Calculated properties

- Sr₃Ca₃GeO₈ in C2/m, under biaxial strain of +3% in the (001) plane: rigid-ion Morse (force field) volume 16.2 Å³ per atom